| Compound | Space group | Case | Theory | Remark | Result |
|---|---|---|---|---|---|
| CaMn2Si2N | I4/mmm | - | r²SCAN+SOC | not the ground state | magnetization M 0.78 μB per atom |
| TaP2 (tantalum diphosphide) | C2/m | - | HSE06 hybrid DFT | - | mean atomic volume 15.7 Å³ per atom |
| WNi2 | P6/mmm | - | r2SCAN meta-GGA | - | mean atomic volume 12.1 Å³ per atom |
| ordered Ge0.1Si0.9 | R3m | - | GFN1-xTB (tight binding) | - | mean atomic volume 22.2 Å³ per atom |
| In3N2P | P3m1 | uniaxial strain ε = +3% along [11-20] | r2SCAN meta-GGA | - | average DOS within approximately ±0.4 eV of the Fermi level 0.063 states/eV per atom; strain-induced change in total energy 5.575 meV/atom; σ_uniaxial (tensile > 0) 3.267 GPa |
| Fe2AlGe | Fm-3m | - | WC | - | magnetization M 0.00 μB per atom |
| Hf2TiMnAl3 | P6mm | - | DFT-LDA | - | average DOS within approximately ±0.4 eV of the Fermi level 0.822 states/eV per atom; degree of spin polarisation around E_F 12.70 %; largest single-site spin moment (m_max) 1.910 Bohr magnetons |
| Na3AsSe4 | I-42m | keeping the Na3SbSe4 lattice | SCAN | - | computed electronic band gap 1.68 eV |
| Sc3MoRu4 | P4/mmm | - | HSE12 | - | computed electronic band gap 0.00 eV |
| Mg2LaHgP3 | P63/mmc | - | PET-MAD-S 1.6 (machine-learned potential) | without LO-TO splitting | ω_max(Γ) 355 cm^-1 |
| BaScTe3 | C2/m | - | r2SCAN meta-GGA | doubtful: it relaxed to a cell whose proportions differ from the given one's by over 8% | bulk modulus B 24 GPa |
| LaYIrPd | F-43m | - | r2SCAN meta-GGA | - | mean atomic volume 22.2 Å³ per atom |
| Co3NiMn4 | Im-3m | - | mBEEF | - | average DOS within approximately ±0.2 eV of the Fermi level 0.639 states/eV per atom; degree of spin polarisation around E_F 64.07 %; largest single-site spin moment (m_max) 3.350 Bohr magnetons |
| GaIBr | C2/m | - | vdW-DF-cx | doubtful: the cell and its end members may not have kept one structure | mixing energy relative to GaI2 and GaBr2 in the C2/m structure 10.61 meV/atom |
| MgPb2Sn2S5 | R3m | - | DFT-LDA | - | computed electronic band gap 0.00 eV |
| ordered Hf0.75Ti0.25P | P3m1 | - | r2SCAN meta-GGA | - | min. optical phonon freq. at Γ (imag. as negative) 87.56 cm^-1 |